amorphous InGaZnO4, In atom (neighbours O at 2.10, 2.13, 2.17, 2.20 and 2.28 Å; nearest metal Zn at 3.08 Å; 5.01 Å from the defect) at an O vacancy (charge +1; the missing O was bonded to 2 In and 1 Ga; nearest metals In at 1.7 Å, Ga at 1.9 Å, In at 2.3 Å, Ga at 3.7 Å and Ga at 3.7 Å) by r2SCAN (remark: not checked against measurements; a learned potential made the glass; this method's Ga and In couplings were 30 to 70% too small in two measured radicals; the isotropic part lacks core polarization; this form is never the stable one in HSE06) => isotropic hyperfine constant A_iso of ¹¹⁵In 60.2 MHz, ¹¹⁵In HFCC (smallest-magnitude principal component) 58.3 MHz, second-strongest principal hyperfine coupling to the indium-115 nucleus 58.4 MHz, largest-magnitude eigenvalue of the In-115 hyperfine matrix 64.0 MHz